Simulation summary

According to HSE06, the H–C complex (Hᵢ–C_O) in α-aluminium oxide (space group R3̄c) (q = 0, S = 1/2, approximately C1 symmetry) has a total net spin on aluminum atoms of 0.10 electrons, a total net spin on carbon atoms of 0.66 electrons, a total net spin on hydrogen atoms of 0.07 electrons and a total net spin on oxygen atoms of 0.18 electrons.
At the HSE06 level, Al on Zn's site next to a vacancy of Zn in wurtzite ZnO (space group P63mc) (charge +1, spin 1, about Cs symmetry) shows a total net spin on aluminum atoms of 0.00 electrons, a total net spin on oxygen atoms of 1.96 electrons and a total net spin on zinc atoms of 0.04 electrons.
According to PBEsol on HSE06 geometries, the Zn–Al complex (ZnGa–AlGa) in indium gallium zinc oxide (space group P2/m) (row-ordered Ga/Zn, charge state 0, S = 1/2, approximate Cs symmetry) has a total net spin on aluminum atoms of -0.01 electrons, a total net spin on gallium atoms of 0.00 electrons, a total net spin on indium atoms of 0.00 electrons, a total net spin on oxygen atoms of 0.91 electrons and a total net spin on zinc atoms of 0.10 electrons.
At the PBEsol on HSE06 geometries level, the vacancy–O complex (VN–ON) in 2H-aluminium nitride (-1 charge state, S = 1/2, symmetry close to Cs) shows a total net spin on aluminum atoms of 0.71 electrons, a total net spin on nitrogen atoms of 0.28 electrons and a total net spin on oxygen atoms of 0.01 electrons.